First-principles data

Formula & System & Method & Remark & Result \\
\hline
missing Si atom near the SiO₂/4H-SiC(11̄00) interface & on the 4H-SiC side, 1.9 Å from interface 1, site with 4 C nearest neighbors & hybrid DFT (HSE06) & one site in one model & M_tot (spin) for charge state -1 3 μB; shortest distance between C atoms on opposite sides of the vacancy, charge state -1 3.21 Å; largest Hirshfeld-projected spin on any one atom, an C atom, charge state -1 0.58 μB \\
Mg segregated at the Σ5 (210)[001] symmetric tilt grain boundary in fcc Al & solute concentration at the boundary of 1 atom/0.89 nm² & RPBE & only its sign in r2SCAN was checked against measurements & change in ideal work of separation per segregant atom, Rice-Wang thermodynamic model, segregant at its most favourable site on either fracture surface (negative if embrittling) 0.02 eV \\